First-principles data

## 3C-SiC, substitutional Ir impurity at the Si site, 3C polytype, charge 0, spin 1/2, about Cs symmetry, nucleus: C with 4 Si at 1.88 to 1.89 Å, 4.77 Å from the atom with the most spin, mean of 2 alike, the 2nd highest in isotropic coupling's size of 4 such
HSE06 results
remark: probably depends on the cell's size
isotropic HFCC for ¹³C: 14.1 MHz
¹³C anisotropic hyperfine parameter b (A∥ = a + 2b): 0.89 MHz
Voronoi atomic spin population ρ: 0.010 electrons
integrated s spin density inside the atomic PAW sphere: 0.002 electrons
atomic p spin population ρp (PAW sphere): 0.004 electrons

## C (space group Fd-3m), Mg on C's site next to N on C's site, charge +1, spin 1, about C3v symmetry, nucleus: C with 3 C at 1.48 to 1.49 Å and 1 Mg at 1.87 Å, with the most spin, mean of 3 alike
HSE06 results
isotropic HFCC for ¹³C: 30.7 MHz
¹³C anisotropic hyperfine parameter b (A∥ = a + 2b): 25.3 MHz
Voronoi atomic spin population ρ: 0.407 electrons
integrated s spin density inside the atomic PAW sphere: 0.017 electrons
atomic p spin population ρp (PAW sphere): 0.272 electrons